Calculated properties

compound  space group  case  method  remark  result
rhombohedral Ba2LaTaO6 (barium lanthanum tantalum oxide)  No. 148  -3% (0001) biaxial strain, out-of-plane dimension fixed  DFT (PBEsol)  -  wavenumber of the lowest-lying optical phonon at the Brillouin zone centre (negative if imaginary) -65.59 cm-1; direction-averaged optical dielectric constant 4.783; long-wavelength refractive index n_∞ averaged over polarisation directions 2.187; n_e − n_o -0.035
L12 Mn3Ge  Pm-3m  +2% biaxial strain in the (001) plane  DFT (r2SCAN)  -  wavenumber of the lowest-lying optical phonon at the Brillouin zone centre (negative if imaginary) 169.7 cm-1
monoclinic KAgZnS2 (potassium silver zinc sulfide)  No. 13  -  DFT (PBEsol)  doubtful: it relaxed to a cell whose proportions differ from the given one's by over 8%  wavenumber of the lowest-lying optical phonon at the Brillouin zone centre (negative if imaginary) 27.92 cm-1; direction-averaged optical dielectric constant 5.171; long-wavelength refractive index n_∞ averaged over polarisation directions 2.274
orthorhombic Ti4Co3Cu intermetallic  No. 47  strained +1.5% in shear between [100] and [010]  DFT (r2SCAN)  doubtful  wavenumber of the lowest-lying optical phonon at the Brillouin zone centre (negative if imaginary) 61.47 cm-1
cubic Mn2FeIn intermetallic  No. 216  -  hybrid DFT (HSE06)  not the ground state  wavenumber of the lowest-lying optical phonon at the Brillouin zone centre (negative if imaginary) 129.1 cm-1
tetragonal TaPd6Al intermetallic  No. 123  -  MACE-MPA-0 (machine-learned potential)  -  wavenumber of the lowest-lying optical phonon at the Brillouin zone centre (negative if imaginary) 97.42 cm-1
cubic Cs3HO4Se  No. 215  keeping the Cs3SO4H lattice  hybrid DFT (HSE06)  -  wavenumber of the lowest-lying optical phonon at the Brillouin zone centre (negative if imaginary) 12.02 cm-1
Pb2Ge2STe3  R3m  +3.6% biaxial strain in the (0001) plane  DFT (r2SCAN)  -  wavenumber of the lowest-lying optical phonon at the Brillouin zone centre (negative if imaginary) -38.32 cm-1
trigonal GeScTe3  No. 162  keeping the ScSiTe3 lattice  r2SCAN+D3(BJ)  -  wavenumber of the lowest-lying optical phonon at the Brillouin zone centre (negative if imaginary) 58.30 cm-1
ZnO  P42/mmc  -  hybrid DFT (HSE06)  -  wavenumber of the lowest-lying optical phonon at the Brillouin zone centre (negative if imaginary) -36.79 cm-1
tetragonal CsCdAs (cesium cadmium arsenide)  No. 129  -  PET-MAD-S 1.6 (machine-learned potential)  -  wavenumber of the lowest-lying optical phonon at the Brillouin zone centre (negative if imaginary) 54.13 cm-1
orthorhombic ordered PdGe0.5Si0.5  No. 26  -  MACE-MPA-0 (machine-learned potential)  -  wavenumber of the lowest-lying optical phonon at the Brillouin zone centre (negative if imaginary) 78.52 cm-1
tetragonal MgSe (magnesium selenide)  No. 136  -  DFT (r2SCAN)  -  wavenumber of the lowest-lying optical phonon at the Brillouin zone centre (negative if imaginary) 27.15 cm-1
tetragonal CaSc2Ru intermetallic  No. 123  -  PET-OMat-S (machine-learned potential)  -  wavenumber of the lowest-lying optical phonon at the Brillouin zone centre (negative if imaginary) 78.59 cm-1
trigonal LaPtSb (lanthanum platinum antimonide)  No. 156  -  DFT (PBEsol)  -  wavenumber of the lowest-lying optical phonon at the Brillouin zone centre (negative if imaginary) 46.75 cm-1; phonon contribution to the basal-plane electrical resistivity at 300 K 46.40 micro-ohm cm; phonon-induced electrical resistivity in the c direction at 300 K 43.66 micro-ohm cm; electron-phonon coupling constant λ 0.298; electronic MFP λ_e (T = 300 K) 7.300 nm
Ta2Ru2PtCo3  C2/m  -  PET-OMat-S (machine-learned potential)  -  wavenumber of the lowest-lying optical phonon at the Brillouin zone centre (negative if imaginary) 67.28 cm-1
PdIn  Pm-3m  +2% biaxial strain in the (111) plane, other dimensions held  hybrid DFT (HSE06)  -  wavenumber of the lowest-lying optical phonon at the Brillouin zone centre (negative if imaginary) 116.3 cm-1
rhombohedral KCoTe2 (potassium cobalt telluride)  No. 160  -  hybrid DFT (HSE06)  -  wavenumber of the lowest-lying optical phonon at the Brillouin zone centre (negative if imaginary) 86.18 cm-1
orthorhombic Br2CaO4  No. 68  -  MACE-MPA-0+D3(BJ) (machine-learned potential)  -  wavenumber of the lowest-lying optical phonon at the Brillouin zone centre (negative if imaginary) 71.70 cm-1
cubic CHf3Si  No. 221  -  MACE-MPA-0 (machine-learned potential)  -  wavenumber of the lowest-lying optical phonon at the Brillouin zone centre (negative if imaginary) 74.93 cm-1
orthorhombic Lu2NiZn intermetallic  No. 38  -  hybrid DFT (HSE06)  -  wavenumber of the lowest-lying optical phonon at the Brillouin zone centre (negative if imaginary) 71.57 cm-1
hexagonal NbAgRu intermetallic  No. 194  -  hybrid DFT (HSE06)  -  wavenumber of the lowest-lying optical phonon at the Brillouin zone centre (negative if imaginary) -77.22 cm-1
tetragonal HfS (hafnium sulfide)  No. 109  -  AM05  -  wavenumber of the lowest-lying optical phonon at the Brillouin zone centre (negative if imaginary) 125.5 cm-1
monoclinic Ca4F4STe  No. 12  keeping the Ca4SeSF4 lattice  DFT (r2SCAN)  -  wavenumber of the lowest-lying optical phonon at the Brillouin zone centre (negative if imaginary) 95.03 cm-1; direction-averaged optical dielectric constant 3.606; long-wavelength refractive index n_∞ averaged over polarisation directions 1.899
Rb2PdF5  P4/mmm  +2.4% biaxial strain in the (100) plane  DFT (PBEsol)  -  wavenumber of the lowest-lying optical phonon at the Brillouin zone centre (negative if imaginary) 34.04 cm-1
rhombohedral TlScF6 (thallium scandium fluoride)  No. 148  uniaxially strained by +3.6% along [0001], zero transverse strain  DFT (PBEsol)  -  wavenumber of the lowest-lying optical phonon at the Brillouin zone centre (negative if imaginary) 69.73 cm-1; direction-averaged optical dielectric constant 2.502; long-wavelength refractive index n_∞ averaged over polarisation directions 1.582; n_e − n_o 0.037
tetragonal BaMnGa2Ge (barium manganese gallium germanide)  No. 123  -1.2% (100) biaxial strain  hybrid DFT (HSE06)  -  wavenumber of the lowest-lying optical phonon at the Brillouin zone centre (negative if imaginary) 108.3 cm-1
rhombohedral Ga2PbBr6 (gallium lead bromide)  No. 146  -3% (0001) biaxial strain  r2SCAN+D3(BJ)  -  wavenumber of the lowest-lying optical phonon at the Brillouin zone centre (negative if imaginary) 22.19 cm-1
tetragonal C3NZr4  No. 123  -  PET-MAD-S 1.6 (machine-learned potential)  -  wavenumber of the lowest-lying optical phonon at the Brillouin zone centre (negative if imaginary) 135.8 cm-1
orthorhombic O  No. 63  pressurized to 1.5 GPa  HSE06+D3  -  wavenumber of the lowest-lying optical phonon at the Brillouin zone centre (negative if imaginary) 85.93 cm-1
monoclinic VBiO5 (vanadium bismuth oxide)  No. 15  keeping the VSbO5 lattice  DFT (r2SCAN)  -  wavenumber of the lowest-lying optical phonon at the Brillouin zone centre (negative if imaginary) 24.93 cm-1
cubic ScCo2Sn intermetallic  No. 225  -  HISS  doubtful  wavenumber of the lowest-lying optical phonon at the Brillouin zone centre (negative if imaginary) 159.9 cm-1